Calculated properties

gaseous THF, name: tetrahydrofuran / ωB97X-D3(BJ) / min. signed Hirshfeld charge on one CH<sub>2</sub> unit: 0.01 e / max. signed Hirshfeld charge on one CH<sub>2</sub> group: 0.08 e / Hirshfeld partial charge on oxygen: -0.20 e